Hf2Nb2C3 (C2/m, monoclinic) by OFR2 (remark: doubtful: it includes the strain energy of another functional's geometry) → formation energy -0.9 eV atom⁻¹
ScPdCu3Ni (R3m, rhombohedral) by PBEsol → mean atomic volume 13 Å3/atom
Pd2AgZn (P4/mmm, tetragonal), neutral silver on the palladium site (AgPd), 32 atoms per supercell, pure elements as reference by PET-MAD-S 1.6 (machine-learned potential) → ΔE_f 0.6 eV
Zn7Al (C2/m, monoclinic), neutral vacant zinc site (VZn) (next to 4 Al and 8 Zn), calculated in a cell of 32 atoms by HISS → density of states within about 0.4 eV of the Fermi energy 0.266 states/eV per atom